First-principles data

compound  space group  case  theory  remark  result
amorphous HfO2 with 6.7 F/nm²  -  reaction Hf* + 4 F* + 3 Hhfac(g) → Hf vacancy + HfF(hfac)3(g) + 3 HF(g) at a top Hf atom (originally bonded to 5 F and 1 O), in-plane supercell area: 1.19 nm2  RPBE//r2SCAN+rVV10  r2SCAN+rVV10 missed its lab check on which materials etch; one patch of a glass that a learned potential made; the surface is metastable, as it has a lower form  overall reaction energy per removed atom 2.34 eV
bulk solid MgCl2  R-3m  etch reaction MgCl2(s) + C2H6(g) → MgCl(C2H5)(g) + HCl(g)  r2SCAN+rVV10  -  overall reaction energy per removed atom 5.13 eV
InGaZnO4 in a low-density amorphous state at 5.24 g/cm³  -  O atom (bonded to 2 In, 1 Ga and 1 Zn; 2.90 Å from the defect) at an O vacancy (charge 0; the missing O was bonded to 1 In, 1 Ga and 2 Zn; nearest metals Ga at 1.5 Å, In at 1.9 Å, Zn at 2.4 Å, Zn at 2.5 Å and Zn at 3.6 Å)  HSE06 on r2SCAN geometries  such values missed their lab check; a learned potential made the glass  oxygen-17 quadrupolar coupling C_Q -2.22 MHz
bare Pt(111)  -  one impact of a neutral 4 eV Xe atom, incident at 45° from the normal, on a line that passes 1.53 Å from Pt at the top and 1.54 Å from Pt at the top, slab at 0 K, depths below the host's highest atom, negative above it  r2SCAN molecular dynamics  one trajectory, not a mean  kinetic energy of the substrate at t = 148.3 fs 0.32 eV; kinetic energy of the substrate at t = 172.3 fs 0.77 eV; kinetic energy of the substrate at t = 244.3 fs 0.54 eV; kinetic energy of the substrate at t = 316.3 fs 0.62 eV; kinetic energy of the substrate at t = 352.3 fs 0.76 eV; kinetic energy of the substrate at t = 424.3 fs 0.62 eV
surface-fluorinated bixbyite In2O3(111) (3.4 F_br/nm²)  -  surface O atom (bonded to 4 In; 2.2 Å below the surface's top heavy atom; one of 3 alike)  r2SCAN ΔSCF on r2SCAN+rVV10 geometries  its lab check passed, but had no case like this  E_B(O 1s) (E_vac = 0, calibrated to one experimental line) 535.10 eV; O 1s core-level shift with respect to the substrate line -0.29 eV; O 1s XPS shift due to initial-state effects, measured from the substrate's own peak -0.46 eV; final-state relaxation term in BE(O 1s) − BE(substrate O 1s) 0.17 eV
2H-WSe2  P63/mmc, #194  K incorporated on the W sublattice  G0W0 from r2SCAN + r2SCAN+rVV10 relaxation energies  not converged with the cell's size; not checked against measurements  (-/2-) defect level above the top of the valence band 0.89 eV
NSi2H6⁺ (rearranged structure) + HfCl3⁻ ion-pair channel of electron collisions with HfCl3(NSi2H6) in the gas phase  -  -  r2SCAN-D4//ωB97X-D3(BJ)  not checked against measurements  thermodynamic energy threshold E_thr at 0 K 9.72 eV
gaseous SiCl2Br2⁻  -  doublet, anion of: dibromodichlorosilane  ωB97X-D3(BJ)  -  Hirshfeld charge of the silicon atom 0.14 e; per-atom Cl Hirshfeld charge -0.22 e; per-atom Br Hirshfeld charge -0.34 e; Hirshfeld spin density on Si 0.45; Hirshfeld N_α − N_β for each Cl atom 0.04; Hirshfeld N_α − N_β for each Br atom 0.23
fcc Cu Σ3(111)[1-10] symmetrical tilt grain boundary with Zr solute  -  one segregated atom for every 0.66 nm² of boundary  r2SCAN  only its sign was checked against measurements  Rice-Wang strengthening energy per solute atom (positive = strengthening, negative = embrittling), solute in its most stable site on either fracture surface -0.42 eV; change in ideal work of separation per area, solute in its most stable free-surface site on either side -0.10 J/m²
electron-induced fragmentation of gas-phase OsO into O⁺, a neutral osmium atom and 2 outgoing electrons  -  -  r2SCAN-D4//ωB97X-D3(BJ)  not checked against measurements; a ground state's spin is unsure; lacks the spin-orbit correction  thermodynamic energy threshold E_thr at 0 K 19.28 eV
gaseous GaF3(SMe2)  -  name: (dimethyl sulfide)trifluorogallium  ωB97M-V//ωB97X-D3(BJ)  not checked against measurements  vertical IE 11.07 eV; adiabatic ionization energy (cation is a weakly bound complex of fragments) 9.56 eV; adiabatic electron affinity (optimised anion fragmented but still loosely held together) 1.12 eV
(NH2 + H)/AlN(10-10) at full coverage (one NH2 atop each surface Al, one H atop each surface N)  -  band of the bend of NH bonded to three Al (the lower in wavenumber of 2 such; one mode per cell) at the reacting site before the step N-H* + Hf(NEtMe)4 → N-Hf(NEtMe)3* + HNEtMe, slab model with a cell area of 0.9 nm²  rev-vdW-DF2  -  harmonic wavenumber 943 cm-1
V_O in a-In-Zn-O (In:Zn = 1:3)  -  153-atom model no. 5  HISS + transition-state theory with r2SCAN prefactors  a learned potential made the glass; not checked against measurements  log10 D (cm²/s) at 100 °C, q = +2 -22.4; log10 D (cm²/s) at 200 °C, q = +2 -17.3; log10 D (cm²/s) at 300 °C, q = +2 -14.0; log10 D (cm²/s) at 400 °C, q = +2 -11.6
gas-phase reaction Ni(CH2CHCH2)2 → Ni(CH2CHCH2) + CH2CHCH2  -  -  RPBE//PBE0-D3(BJ)  not checked against measurements  molar reaction enthalpy at 298 K 303.6 kJ mol⁻¹
freestanding Hf0.5Zr0.5O2 membrane with (001) faces and 6 cation layers, derived from the polar oIII polymorph (Pca2_1)  -  P ∥ c, alt. Hf/Zr planes, Cl⁻ ads. on (+) face, H⁺ ads. on (−) face, 1 each per 26 Å²  r2SCAN+rVV10  not checked against measurements  effective co-ordination number of cation layer 1, counting inwards from the face with positive bound polarisation charge 5.4; effective co-ordination number of cation layer 2, counting inwards from the face with positive bound polarisation charge 7.0; effective co-ordination number of cation layer 3, counting inwards from the face with positive bound polarisation charge 6.8; effective co-ordination number of cation layer 4, counting inwards from the face with positive bound polarisation charge 6.8; effective co-ordination number of cation layer 5, counting inwards from the face with positive bound polarisation charge 6.7; effective co-ordination number of cation layer 6, counting inwards from the face with positive bound polarisation charge 5.7
amorphous phase of In-Ga-Zn-O with 2:2:1 cation stoichiometry  -  H atom (of a hydroxyl; nearest O at 0.986 and 1.88 Å; its O has Zn at 2.05 Å (which has 4 O), In at 2.21 Å (5 O), Zn at 2.21 Å (5 O)) at interstitial H (charge -1; as a hydroxyl; nearest metals Zn at 2.5 Å, In at 2.7 Å, In at 2.8 Å, Ga at 2.9 Å and Zn at 2.9 Å)  HSE06 on r2SCAN geometries  such values missed their lab check, which had only other elements; a learned potential made the glass; it may ionize in a larger cell; metals trap two of the electrons, and in HSE06 such forms are almost never as stable as charge +1; includes a lasting rearrangement of the glass  ²H quadrupole coupling constant C_Q 0.235 MHz; electric field gradient asymmetry parameter 0.05
ZrF4(100) in the β phase  -  reaction Zr* + 4 F* + 3 HI(g) → Zr vacancy + ZrFI3(g) + 3 HF(g) at a top Zr atom (originally bonded to 6 F), in-plane supercell area: 1.54 nm2  HSE06-D3(BJ)//r2SCAN+rVV10  r2SCAN+rVV10 missed its lab check on which materials etch  overall reaction energy per removed atom 3.71 eV
electron-impact ion-pair formation from gas-phase (SiH3)2O giving SiH2(OSiH3)⁺ and H⁻  -  -  B2GP-PLYP-D3(BJ)//ωB97X-D3(BJ)  not checked against measurements  thermodynamic energy threshold E_thr at 0 K 10.35 eV
gaseous RhOI  -  name: iodooxorhodium  ωB97M-V//ωB97X-D3(BJ)  the singlet is spin-contaminated, so the true gap is probably about twice this  singlet energy relative to the triplet (without ZPE) 0.29 eV
thermal atomic layer deposition of iridium on Ir(111) using CpIr(CO)2 followed by O2 and then H2  -  doses: 10 Pa for 2 s then 100 Pa for 10 s then 100 Pa for 10 s, with 5 s purges  a mean-field microkinetic model on r2SCAN+rVV10//rev-vdW-DF2 (worse than guessing on published processes)  this model missed its lab check; the precursor already loosens a ligand as it lands; the model has no sink for the precursor's carbon, so any that stays limits growth  minimum temperature of the ALD window, scanned from 50 to 400 °C 150 °C
elementary step Mo(HBr)(NH)Br2* → Mo(NH)Br2* + HBr* on the Mo/N termination of β-Mo2N(001)  -  -  harmonic transition-state theory on r2SCAN+rVV10//rev-vdW-DF2  the same calculation in rev-vdW-DF2 missed its lab check on barriers; the saddle has no imaginary mode on a rigid slab  log10 of the forward rate coefficient in s⁻¹ at 200 °C 10.3; log10 of the forward rate coefficient in s⁻¹ at 300 °C 10.7; log10 of the forward rate coefficient in s⁻¹ at 400 °C 10.9; common logarithm of the rate constant of the back reaction in s⁻¹ per site, at 300 °C and unit coverages 9.4
N on O's site in amorphous In-Ga oxide (In:Ga = 1:5)  -  at an O site originally bonded to Ga at 1.84 Å, Ga at 1.84 Å, Ga at 1.92 Å  DD-PBE0  a learned potential made the glass; not checked against measurements, and a related check on crystals missed; a single hole may be bound too weakly; one site in one model; includes a lasting rearrangement of the glass  (+/0) defect level below the bottom of the conduction band 1.45 eV; (+/0) defect level above the top of the valence band 2.96 eV
second intermediate in the aqueous cleavage of the Si-Si bond of Si(OH)3-SiH2OH (a cluster model of silicon) by F⁻  -  3 further explicit waters, etchant at 1 mol/L, associative path; at this point: with the bond broken and a new group on the center  ωB97M-V/SMD//B3LYP-D4  -  intrinsic atomic orbital (IAO) charge on the Si center 1.99 e; leaving-silicon IAO charge 0.19 e; Wiberg bond index of the newly formed Si–F bond 0.61
C_O in the TaN(001)–m-HfO2(001)–TaN(001) capacitor stack  -  distance to the outermost electrode plane 2.2 Å, interface 1, neighbours: 2 Hf, 1 Ta, sheet density 7.5×10¹³ cm⁻²  PBEsol  one site in one model; only its sign was checked against measurements  ΔΦ_e, positive for increasing effective work function 0.21 eV